First-principles data

crystal; space group; method; volume [Å^3/atom]
HfV4Mo; Cmmm; PBEsol; 14.7